DFT results

Formula, Space group, Method, Reflectance (λ = 450 nm) [%], Reflectance (λ = 550 nm) [%], Reflectance (λ = 633 nm) [%], Reflectance (λ = 650 nm) [%]
Al₂GaPtBa, I4mm, r2SCAN meta-GGA, 53, 59, 62, 63